Computed values

Task: estimate the GGA-PBE result for Ti5Ni2PdSi8 (Pm).
Answer: formation energy per atom -0.53 eV per atom

Task: estimate the SevenNet-l3i5 (machine-learned potential) result for rocksalt cadmium(II) oxide.
Answer: formation energy per atom -1.02 eV per atom
Experiment gives it a formation enthalpy of -61.7 kcal/mol (monteponite, 298 K).

Q: What does GGA-PBEsol give for Al2In2GaP3As2 (Pm)?
A: The formation energy per atom is -0.33 eV per atom.

Task: estimate the LAK result for rhombohedral GaLaO3 (remark: doubtful: it includes the strain energy of another functional's geometry).
Answer: formation energy per atom -3.05 eV per atom